DFT results

Q: What does r2SCAN+rVV10 give for the reaction N-H* + MoO2Cl2 → N-MoO2Cl* + HCl at a full inhibitor layer of 1,2-ethanedithiol (bound by ethanedithiol + NH2* → C2H5S2* + NH3; 3.4 per nm²) on amorphous Si3N4 with 4.3 NH2 and 4.3 NH per nm² (1.16 nm² cell) (remark: one patch of a glass that a learned potential made; the reference layer relaxed to a lower form; the slab has a lower form)?
A: The TS bond length of the reacting Mo–N pair is 2.00 angstrom, the TS bond length of the reacting N–H pair is 1.47 angstrom, the TS bond length of the reacting Mo–Cl pair is 3.08 angstrom and the TS bond length of the reacting H–Cl pair is 1.46 angstrom.